Calculated properties

At the DFT (r2SCAN) level, TaAl3 [I4/mmm] (D022 structure, in compression along [001], other stresses relaxed) shows a d_min(Ta–Al) at peak stress (neighbor pairs of the unstrained lattice) of 2.71 Å, a maximum Ta–Al bond length at peak stress (bonds as defined in the unstrained crystal) of 2.84 Å, a minimum Al–Al distance at maximum stress among atoms that are neighbors in the unstrained crystal of 2.71 Å and a d_max(Al–Al) at peak stress over the neighbour pairs of the undeformed lattice of 2.84 Å. At the DFT (r2SCAN) level, an O atom (bonded to 4 In; 3.30 Å from the defect) at an O vacancy with one H 3.8 Å away (charge -1; as H on metal; the missing O was bonded to 3 In; the metals nearest to the vacant site are In at 1.8 Å, In at 1.9 Å, In at 2.2 Å, In at 3.5 Å and In at 3.5 Å) in In₂O₃ in the amorphous phase (remark: such values missed their lab check; a learned potential made the glass; it may ionize in a larger cell; metals trap two of the electrons, and in HSE06 such forms are almost never as stable as charge +1) shows a ¹⁷O QCC (C_Q) of 2.50 MHz and a η (EFG) of 0.66. According to PBEsol on rescaled r²SCAN geometries, an extra S atom in amorphous Ta4N5 (in one cell, at the highest saddle of the easiest endless path, with nearby atoms N 1.96, Ta 2.40, Ta 2.46, Ta 2.47, Ta 2.76 Å away, without zero-point energy) (remark: not checked against measurements; for H in metallic glasses such barriers are mostly above the measured ones; a learned potential made the glass) has an activation energy Qp for permeation from gaseous triplet S₂ on a per-atom basis of 1.73 eV. At the DD-r²SCAN level, a complex of a germanium dopant on a gallium site and a manganese dopant on a gallium site (Ge_Ga–Mn_Ga) in GaN (most stable configuration of each charge state) (remark: the pair may not be bound; not checked against measurements) shows a (+1/+2) CTL above the VBM of 0.64 eV, a pressure coefficient of the (+2/+1) transition level relative to the valence band maximum of 5 meV/GPa and a pressure coefficient of the (+2/+1) transition level relative to the conduction band, as depth below the CBM of 32 meV/GPa. At the RPBE//r²SCAN+rVV10 level, the reaction HF(g) → HF(surface, split or whole) on surface-fluorinated bixbyite Y₂O₃(111) (3.1 × 10¹⁴ bridging F/cm²) after HF uptake of 0.5 × 10¹⁴ cm⁻² (lateral cell area of 1.94 nm²) (remark: not checked against measurements) shows an average ΔE of reaction over the coverage range from zero to the present coverage of -1.47 eV. At the one-shot HSE06 on r²SCAN+rVV10 orbitals and geometries level, a free-standing AlN (100) thin film of 6 cation layers (body-centred tetragonal, P42/mnm) (orientation referred to a 5.3 Å × 5.3 Å × 3.1 Å cell, 2×1 periodic cell, after adsorption of 2 HF per 33 Å² on each face) (remark: not checked against measurements; sensitive to the arrangement of H; the k-mesh can miss a band edge) shows a χ (bulk CBM, two-surface average) of 3.90 eV. At the PBE0-D3(BJ)/SMD//B3LYP-D4 with 12 explicit outer waters level, the dissociation of aqueous [Ag(C₅H₇O₂)(H₂O)₂] into [Ag(C₅H₇O₂)(OH)]⁻, H⁺ and H₂O (ligand, in any protonation state: acetylacetonate) (remark: the same calculation in ωB97M-V/SMD missed its lab check; the method's mean absolute error on like measurements is 2.2 log units) shows a pKa (25 °C) of 8.6. According to r²SCAN ΔSCF, a complex of a lanthanum dopant on a zirconium site and a hydrogen interstitial defect (La_Zr–Hᵢ) in monoclinic ZrO₂ [P2₁/c] (charge 0, atom: Zr with 7 O at 2.12 to 2.20 Å and 1 H at 2.32 Å, 2.3 Å from the defect) (remark: such values missed their lab check, which had only other elements) has a Zr 3d binding energy shift with respect to the pristine bulk of 0.19 eV, an initial-state component of the zirconium 3d XPS chemical shift, referenced to the defect-free host of 0.19 eV and a ΔEB(Zr 3d) due to final-state effects (vs. the pristine host) of 0.00 eV. At the r²SCAN+rVV10 level, the band of the antisymmetric stretch of H bonded to Mo and Si (mixed with the symmetric stretch of H bonded to Mo and Si; 2 modes per cell) at the reacting site before the step SiH3* → SiH2* + H* (earlier: SiH4 dissociates at its bond to H) on clean Mo(110) surface (lateral cell size 1.1 nm²) shows a proportion of the band due to the named motion of 60 %. According to rev-vdW-DF2//r²SCAN+rVV10, the etch step *AlCl + HCl(g) → *AlCl-Cl + H (on 1 Cl) (HCl splitting its H-Cl bond; once the site has reacted with 1 HCl) on unpassivated surface of amorphous Al₂O₃ (site Al initially bonded to O (1.71 Å), O (1.79 Å), O (1.82 Å) and Cl (2.11 Å), 1.11 nm² cell) (remark: not checked against measurements; a lower path may exist; one patch of a glass that a learned potential made; other bonds change too; the product isn't quite the equation's) has an energy barrier for the reverse reaction of 0.69 eV. At the hybrid DFT (HSE06) level, an extra carbon atom in an interstitial position near the SiO₂/SiC(11̄00) boundary (4H polytype) (0.9 Å into the 4H-SiC from interface 1, bonded to 3 C at charge +2, bonded to 3 C + 1 Si at charge -2) (remark: one site in one model; the defect moves or rebonds away from this site) shows a net spin magnetic moment in charge state -1 of 1 Bohr magnetons, a closest-neighbor bond length of the C atom, to another C, charge state -1 of 1.482 Å, a net atomic charge on the C atom from IAO population analysis, charge state -1 of -0.05 e and a largest atomic Hirshfeld spin population, on C, charge state -1 of 0.31 Bohr magnetons. At the PBEsol ΔSCF on r²SCAN+rVV10 geometries level, a C atom (in C2H5; bonded to 2 H and C, and to Pd of the surface) of the adsorbed product of the step ZnEt2 → ZnEt* + Et* on bare Pd(111) (coverage 0.95 per nm²) (remark: not checked against measurements; the product may have lower forms) shows a C 1s core-level shift vs. C bonded to 3 H and C in gaseous DEZ (adsorbate-free surface work function added) of -1.79 eV.